Calculated properties

β-Si₃N₄, (Al(Si) + Oᵢ) complex, charge 0, spin 1/2, about C1 symmetry, nucleus: Al with 4 N at 1.80 to 1.99 Å and 1 O at 1.99 Å, part of the defect, 1.99 Å from the atom with the most spin by r2SCAN on HSE06 geometries (remark: the isotropic part lacks core polarization) => isotropic component of the aluminum-27 hyperfine interaction -16.7 MHz, ²⁷Al anisotropic hyperfine constant b (A∥ = a + 2b) 0.54 MHz
aluminum nitride (AlN), N(Al), charge +3, spin 1/2, about Cs symmetry, nucleus: Al with 4 N at 1.88 to 1.90 Å, 4.6 Å from the atom with the most spin, mean of 2 alike by HSE06 (remark: the isotropic part lacks core polarization) => isotropic component of the aluminum-27 hyperfine interaction 5.37 MHz, ²⁷Al anisotropic hyperfine constant b (A∥ = a + 2b) 1.19 MHz
α-Al₂O₃, (Mg(Al) + V(Al)) complex, charge -1, spin 1/2, about C1 symmetry, nucleus: Al with 6 O at 1.76 to 2.08 Å, 1.92 Å from the atom with the most spin by PBEsol on HSE06 geometries (remark: the ground state is unsure; the isotropic part lacks core polarization) => isotropic component of the aluminum-27 hyperfine interaction -13.6 MHz, ²⁷Al anisotropic hyperfine constant b (A∥ = a + 2b) 0.92 MHz